* cubic ordered Cs$_{0.75}$Rb$_{0.25}$Au (Pm-3m, cubic): PBEsol E$_{form}$ -0.1 eV per atom
* SrNiCuGa (R3m): PBEsol E$_{form}$ -0.3 eV per atom
* tetragonal silver metaborate (AgBO$_{2}$) (I-42d, tetragonal): rSCAN (remark: doubtful: it includes the strain energy of another functional's geometry) E$_{form}$ -1.6 eV per atom
* orthorhombic ordered Sn$_{0.25}$Si$_{0.75}$O$_{2}$ (Immm, orthorhombic): PBEsol E$_{form}$ -2.4 eV per atom
* monoclinic Ag$_{2}$CdGeS$_{3}$Se (Cm, monoclinic): r2SCAN E$_{form}$ -0.4 eV per atom
* monoclinic TaTiGe$_{2}$ (P2/m, monoclinic): HSE06 E$_{form}$ -0.3 eV per atom
* cubic V$_{6}$IrAu (Pm-3, cubic): r2SCAN E$_{form}$ -0.3 eV per atom
* TiSnPtSe6 (P312): vdW-DF2 E$_{form}$ -0.5 eV per atom
* Hf8TeSeS2 (Imm2): SevenNet-l3i5 (machine-learned potential) E$_{form}$ -0.8 eV per atom
* cubic CoNi$_{3}$In$_{4}$ (Im-3m, cubic): MACE-MPA-0 (machine-learned potential) E$_{form}$ 0.0 eV per atom
* MgGa2SiO6 (R3): r²SCAN+D3(BJ) E$_{form}$ -2.5 eV per atom
* monoclinic MgGeP$_{2}$O$_{8}$ (C2/m, monoclinic): RPA@r²SCAN E$_{form}$ -2.4 eV per atom
* orthorhombic calcium disulfide (CaS$_{2}$) (Immm, orthorhombic): PBEsol E$_{form}$ -1.3 eV per atom
* tetragonal Cu$_{3}$Sn (I4/mmm, tetragonal): r²SCAN+rVV10 E$_{form}$ 0.0 eV per atom [experiment: Cu3Sn (phase not stated): formation enthalpy = -0.087 eV/atom (298 K)]
* monoclinic potassium thiogallate (KGaS$_{2}$) (C2/c, monoclinic): r2SCAN E$_{form}$ -1.2 eV per atom
* orthorhombic Ga$_{3}$AlPBi$_{3}$ (Pmm2, orthorhombic): PBEsol E$_{form}$ 0.0 eV per atom
* trigonal Nb$_{2}$W$_{3}$Mo$_{4}$ (P-3m1, trigonal): PBEsol E$_{form}$ -0.1 eV per atom
* La6As2SbBi2P (C2/m): r2SCAN E$_{form}$ -1.6 eV per atom
* rhombohedral Sc$_{2}$In$_{2}$S (R-3m, rhombohedral): PET-MAD-S 1.6 (machine-learned potential) E$_{form}$ -1.0 eV per atom
* monoclinic Lu$_{2}$C$_{3}$N$_{6}$ (C2/m, monoclinic): r2SCAN E$_{form}$ -0.9 eV per atom
* tetragonal HfAu$_{3}$ (I4/mmm, tetragonal): r2SCAN E$_{form}$ -0.4 eV per atom
* orthorhombic V$_{3}$WSi$_{2}$ (Fmm2, orthorhombic): r²SCAN+SOC E$_{form}$ -0.4 eV per atom
* orthorhombic Ba$_{2}$CuSe$_{3}$ (Immm, orthorhombic): PBEsol E$_{form}$ -1.4 eV per atom
* tetragonal Y$_{3}$Au$_{2}$Ga (P4/mmm, tetragonal): PET-OMat-S (machine-learned potential) E$_{form}$ -0.8 eV per atom
* monoclinic Rb$_{2}$SiF$_{2}$Cl$_{4}$ (C2/m, monoclinic): vdW-DF3-opt1 E$_{form}$ -2.3 eV per atom
* tetragonal KNaMgTe$_{2}$ (I-4m2, tetragonal): vdW-DF3-opt1 E$_{form}$ -1.0 eV per atom
* Fe3Ge (Pm-3n): r2SCAN E$_{form}$ -0.1 eV per atom
* tetragonal RhCu (P4/nmm, tetragonal): PBEsol E$_{form}$ 0.0 eV per atom
* tetragonal CaHfGa (P4/nmm, tetragonal): WC E$_{form}$ -0.3 eV per atom
* monoclinic ZnCdHgSe$_{2}$Te (Cm, monoclinic): PBEsol E$_{form}$ -0.4 eV per atom
* tetragonal YCo$_{2}$B$_{2}$ (I4/mmm, tetragonal): PBEsol E$_{form}$ -0.6 eV per atom
* BaCaTe2 (P4/mmm): PET-OMAD-S (machine-learned potential) E$_{form}$ -1.6 eV per atom